DFT results

Crystal	Space group	Case	Theory	DOS within ~0.4 eV of E_F [states/eV per atom]
W3MoCrN5	P3m1	Ta substituting for Mo, 1 in 4	GGA-PBEsol	0.603